Computed values

perovskite LaErO3 by HSE06 on r2SCAN+rVV10 geometries (remark: 4f levels left out) -> calculated energy gap 6.5 eV